Calculated properties

With optB86b-vdW, we obtain for the (100) surface of GeSi2 (space group C2/m) (11.8 Å film, hydrogen-capped) an E_vac − E_CBM of 3.72 eV.
Calculations on the (11-20) surface of GaAlN2 (space group P3m1, #156) (6.3 Å thick) with DFT (PBE) yield an E_vac − E_CBM of 3.68 eV.
Calculations on the (0001) surface of α-quartz SiO2 (9.2 Å thick) with vdW-DF yield an E_vac − E_CBM of 5.01 eV. As measured, SiO2 (phase not stated) has an electron affinity of 0.9 eV.
Calculations on a freestanding sheet of Sb4SeTe5 (space group C2/m, #12) (2 layers thick) with PBEsol+D3 yield an E_vac − E_CBM of 4.51 eV.